Calculated properties

With HSE06 hybrid DFT, we obtain for NbLa3O7 in Cmcm, orthorhombic (remark: doubtful: it includes the strain energy of another functional's geometry) a ΔE_f of -3.42 eV per atom. With TM, we obtain for CdGeO3 in R-3c, rhombohedral (remark: doubtful: it includes the strain energy of another functional's geometry) a ΔE_f of -1.53 eV per atom. With LAK, we obtain for AlCu2Ti in P4/mmm, tetragonal (remark: doubtful: it includes the strain energy of another functional's geometry) a ΔE_f of -0.19 eV per atom. Calculations on Fe6O in P-31m, trigonal with DFT-LDA (remark: doubtful: it includes the strain energy of another functional's geometry) yield a ΔE_f of -0.10 eV per atom. With PET-OMat-S (machine-learned potential), we obtain for ordered Zr0.8Ti0.2N in R-3m, rhombohedral a ΔE_f of -1.78 eV per atom. With HSE06 hybrid DFT, we obtain for Fe2V3 in C2/m, monoclinic a ΔE_f of 0.36 eV per atom. Calculations on LaCaPTe in R3m, rhombohedral with HSE06 hybrid DFT yield a ΔE_f of -1.76 eV per atom. Calculations on ordered Ba0.5Sr0.5AgAs0.5Sb0.5 in Imm2, orthorhombic with SevenNet-0 (machine-learned potential) yield a ΔE_f of -0.78 eV per atom. Calculations on PtRu2Zr3 in P4/mmm, tetragonal with MACE-MPA-0 (machine-learned potential) yield a ΔE_f of -0.72 eV per atom. With r2SCAN meta-GGA, we obtain for ZrLi2Cs2Se4 in C222, orthorhombic a ΔE_f of -1.56 eV per atom. With r2SCAN meta-GGA, we obtain for NiPt4Fe5 in P4/mmm, tetragonal a ΔE_f of -0.28 eV per atom. Calculations on SnRuLa3 in Fmmm, orthorhombic with DFT (PBEsol) yield a ΔE_f of -0.44 eV per atom. With PET-OMat-S (machine-learned potential), we obtain for Pt4GeTe5 in R-3m, rhombohedral a ΔE_f of -0.16 eV per atom. With DFT-LDA, we obtain for Ru2Ge in P-62m, hexagonal a ΔE_f of 0.06 eV per atom. With r2SCAN meta-GGA, we obtain for In2SeS in P21/m (remark: doubtful: it includes the strain energy of another functional's geometry) a ΔE_f of -0.70 eV per atom. With r2SCAN meta-GGA, we obtain for NbCoSn in P-62m (remark: doubtful: it includes the strain energy of another functional's geometry) a ΔE_f of -0.01 eV per atom. Calculations on Sn6SSeTe4 in P-3m1, trigonal with revTPSS yield a ΔE_f of -0.37 eV per atom. Calculations on Al2Se5 in C2/m, monoclinic with rev-vdW-DF2 (remark: doubtful: it includes the strain energy of another functional's geometry) yield a ΔE_f of -0.61 eV per atom. With r2SCAN meta-GGA, we obtain for TiU2 in P6/mmm, hexagonal a ΔE_f of -0.11 eV per atom. With r2SCAN meta-GGA, we obtain for RbMg4As3 in P4/mmm a ΔE_f of -0.81 eV per atom. Calculations on CoRhSr2N in P4/mmm, tetragonal with HSE06 hybrid DFT (remark: doubtful: it includes the strain energy of another functional's geometry) yield a ΔE_f of -0.34 eV per atom. Calculations on AlPS2Se2 in P1, triclinic with RPA@r2SCAN (remark: doubtful: it includes the strain energy of another functional's geometry) yield a ΔE_f of -0.65 eV per atom. With DFT (PBEsol), we obtain for TiHfYKO6 in F-43m, cubic a ΔE_f of -3.01 eV per atom. With r2SCAN meta-GGA, we obtain for V2TiReS8 in Pm (remark: doubtful: it includes the strain energy of another functional's geometry) a ΔE_f of -1.03 eV per atom.